Simulation summary

r2SCAN-D4//ωB97X-D3(BJ) run on gas-phase dissociative ionization e⁻ + YCl2(NEtMe) → YCl(NEtMe) + Cl⁺ + 2 e⁻ (remark: not checked against measurements) finished: thermochemical threshold energy at 0 K = 18.37 eV